Simulation summary

Formula & Space group & Theory & Result \\
\hline
SrFeF4 & C2/c & r²SCAN+U & bandgap pressure coefficient α$_P$ 25.8 meV/GPa; theoretical bandgap volume deformation potential α$_V$ -1.90 eV; theoretical volume deformation potential of the minimum direct band gap -0.69 eV; logarithmic derivative of the magnetic moment with respect to volume -0.01; inverse volume compressibility 73.9 GPa \\
orthorhombic HfZrO$_4$ & Cmmm, No. 65 & r2SCAN & bandgap pressure coefficient α$_P$ 17.7 meV/GPa; theoretical bandgap volume deformation potential α$_V$ -3.83 eV; theoretical volume deformation potential of the minimum direct band gap -3.75 eV; inverse volume compressibility 216 GPa \\
monoclinic BaAg$_2$GeF$_8$ & P2/m, No. 10 & r2SCAN & bandgap pressure coefficient α$_P$ 34.5 meV/GPa; theoretical bandgap volume deformation potential α$_V$ -1.11 eV; theoretical volume deformation potential of the minimum direct band gap -1.11 eV; inverse volume compressibility 32.3 GPa \\
CoLa$_3$O$_6$S$_3$W & #176 & r2SCAN & bandgap pressure coefficient α$_P$ -12.5 meV/GPa; theoretical bandgap volume deformation potential α$_V$ 1.44 eV; theoretical volume deformation potential of the minimum direct band gap 1.03 eV; inverse volume compressibility 115 GPa \\
orthorhombic ScPO$_4$ & Cmcm, No. 63 & r2SCAN & bandgap pressure coefficient α$_P$ 16.1 meV/GPa; theoretical bandgap volume deformation potential α$_V$ -1.54 eV; theoretical volume deformation potential of the minimum direct band gap -0.59 eV; inverse volume compressibility 95.6 GPa \\
orthorhombic BaSr$_2$S$_3$ & Immm, No. 71 & r²SCAN+rVV10 & bandgap pressure coefficient α$_P$ -36.9 meV/GPa; theoretical bandgap volume deformation potential α$_V$ 1.89 eV; theoretical volume deformation potential of the minimum direct band gap 2.52 eV; inverse volume compressibility 51.2 GPa \\
monoclinic Ga$_8$O$_5$(BO$_4$)(BO$_3$)$_3$ & Cm, No. 8 & r2SCAN & bandgap pressure coefficient α$_P$ 49.5 meV/GPa; theoretical bandgap volume deformation potential α$_V$ -6.88 eV; theoretical volume deformation potential of the minimum direct band gap -7.02 eV; inverse volume compressibility 139 GPa \\
Ca4Al6O12(SO4) & I-4 & r2SCAN & bandgap pressure coefficient α$_P$ 65.1 meV/GPa; theoretical bandgap volume deformation potential α$_V$ -4.95 eV; theoretical volume deformation potential of the minimum direct band gap -5.22 eV; inverse volume compressibility 76.0 GPa \\
orthorhombic La$_3$AsS$_6$ & Cmc2$_1$, No. 36 & r²SCAN+rVV10 & bandgap pressure coefficient α$_P$ -58.7 meV/GPa; theoretical bandgap volume deformation potential α$_V$ 2.70 eV; inverse volume compressibility 46.1 GPa \\
hexagonal NaGaSiO$_4$ & P6$_3$, No. 173 & r2SCAN & bandgap pressure coefficient α$_P$ 59.5 meV/GPa; theoretical bandgap volume deformation potential α$_V$ -3.15 eV; theoretical volume deformation potential of the minimum direct band gap -3.15 eV; inverse volume compressibility 52.9 GPa \\
hexagonal LuGaO$_3$ & P6$_3$/mmc, No. 194 & r2SCAN & bandgap pressure coefficient α$_P$ 28.5 meV/GPa; theoretical bandgap volume deformation potential α$_V$ -5.46 eV; theoretical volume deformation potential of the minimum direct band gap -5.70 eV; inverse volume compressibility 192 GPa \\
beta-K$_2$Te$_2$ & - & r²SCAN+rVV10 & bandgap pressure coefficient α$_P$ -2.1 meV/GPa; theoretical bandgap volume deformation potential α$_V$ 0.03 eV; theoretical volume deformation potential of the minimum direct band gap 0.03 eV; inverse volume compressibility 14.6 GPa \\
rhombohedral Cd$_4$ZnSe$_5$ & R3m, No. 160 & r²SCAN+rVV10 & bandgap pressure coefficient α$_P$ 36.8 meV/GPa; theoretical bandgap volume deformation potential α$_V$ -2.05 eV; theoretical volume deformation potential of the minimum direct band gap -2.05 eV; inverse volume compressibility 55.7 GPa \\
Sr(HSeO3)2 & P-1 & r²SCAN+rVV10 & bandgap pressure coefficient α$_P$ -9.2 meV/GPa; theoretical bandgap volume deformation potential α$_V$ 0.26 eV; theoretical volume deformation potential of the minimum direct band gap -0.54 eV; inverse volume compressibility 28.7 GPa \\
KHSO5·H2O & C2/c & r²SCAN+rVV10 & bandgap pressure coefficient α$_P$ -12.2 meV/GPa; theoretical bandgap volume deformation potential α$_V$ 0.31 eV; theoretical volume deformation potential of the minimum direct band gap 0.13 eV; inverse volume compressibility 25.2 GPa \\
Sr5Te4S & I4/mmm & r²SCAN+rVV10 & bandgap pressure coefficient α$_P$ -66.0 meV/GPa; theoretical bandgap volume deformation potential α$_V$ 2.53 eV; theoretical volume deformation potential of the minimum direct band gap 2.40 eV; inverse volume compressibility 38.4 GPa \\